In experiments on InN (wurtzite, P63mc), the bulk modulus is 125 GPa (X-ray diffraction). At the r2SCAN level, InN [F-43m] shows a bulk modulus B_0 of 139 GPa.
According to r2SCAN+rVV10, Al2SrSi4S12 [P4/mcc] has an atomic volume of 25.0 Å^3/atom.
According to r2SCAN, RhNaS2(10-13) [P-3m1] has a γ_surf of 0.75 J/m2.
At the HSE06 level, In15PbO24 [P2] shows a formation energy of -1.57 eV/atom.
At the r2SCAN level, AlFe3Mn [P21/c] shows a minimum swap energy ΔE_swap over pairs of unlike atoms of 0.02 eV.
At the r2SCAN level, LiSi2BO6(114) [I-42d] shows a γ_surf of 1.28 J/m2.
At the r2SCAN level, the (110) surface of Pr2Tm3Ru2 [C2/c] shows a vacuum work function of 2.68 eV.
Experiment gives MoO3 (Pnma) a band gap of 2.9 eV (direct). At the G0W0 with spin-orbit coupling level, MoO3 [Cc] shows a theoretical band gap of 4.21 eV.
At the r2SCAN level, ScGe2 [Cmcm] shows a magnetization M of 0.00 μ_B/atom.
At the r2SCAN+rVV10 level, GaMgS2Cl [R3m] shows a modulus of rigidity (G) of 20 GPa and a Young's modulus of elasticity of 52 GPa.
At the r2SCAN level, AlTlS2 [C2/c] shows a modulus of rigidity (G) of 13 GPa and a Young's modulus of elasticity of 35 GPa.
According to r2SCAN+U, ordered W0.5Mo0.5O3(10-10) [P3] has a γ_surf of 0.55 J/m2.
At the rev-vdW-DF2 level, SnSrF6 [P42/m] shows a magnetization M of 0.00 μ_B/atom.
According to r2SCAN+rVV10, Rh5BaSb3 [Cmcm] has a formation energy of -0.59 eV/atom.
According to r2SCAN+rVV10, Ta4In11Sc12CsSe36 [C2/m] has a calculated density of 4.94 g cm⁻³, an energy above the lowest-energy combination of other phases of 124 meV atom⁻¹ and a cohesive energy (E_coh) of 4.53 eV/atom.
According to r2SCAN+rVV10, SnBaSb2(211) [I4/mcm] has a vacuum work function of 3.60 eV.